Calculations on SrSn2ICl5 (space group Ama2, No. 40) with the learned potential PET-MAD, at its own relaxed structure and not DFT's yield a volume in a learned potential, at its own relaxed structure of 29.37 Å³ per atom, a formation energy in a learned potential, at its own relaxed structures of -1.611 eV per atom and an energy above rivals in a learned potential, at its own relaxed structures of 11 meV per atom.
Calculations on La6Sb2O7F4 (space group R3m, No. 160) with the learned potential PET-MAD, at its own relaxed structure and not DFT's yield a volume in a learned potential, at its own relaxed structure of 18.44 Å³ per atom, a formation energy in a learned potential, at its own relaxed structures of -3.560 eV per atom and an energy above rivals in a learned potential, at its own relaxed structures of 52 meV per atom.